Calculated properties

Sr3Ni8B8 (C2/m) (double counting: fixed, bands: pbesol, kelvin: 600) was studied in PBEsol+DMFT at 600 K with a fixed double counting, paramagnetic, where its calculated paramagnetic-phase band gap from dynamical mean-field theory equals 0.0 eV, its m*/m_band (DMFT) equals 1.17, its DMFT-calculated electronic heat capacity coefficient per f.u. equals 15.5 mJ/(mol K²), its largest PM-state long-lived site magnetic moment along one axis calculated with DMFT equals 0.04 Bohr magnetons and its largest equal-time local moment ⟨m_z²⟩^(1/2) from dynamical mean-field theory (DMFT) equals 1.04 Bohr magnetons.
Mo3Fe3CH2 (Fd-3m) (double counting: fixed, bands: r2scan, kelvin: 300) was studied in r²SCAN+DMFT at 300 K with a fixed double counting, paramagnetic, where its calculated paramagnetic-phase band gap from dynamical mean-field theory equals 0.0 eV, its largest PM-state long-lived site magnetic moment along one axis calculated with DMFT equals 0.56 Bohr magnetons and its largest equal-time local moment ⟨m_z²⟩^(1/2) from dynamical mean-field theory (DMFT) equals 2.00 Bohr magnetons.